At the r²SCAN+rVV10 level, Rb7Br9 (P2/m) shows a calculated E_gap of 2.38 eV.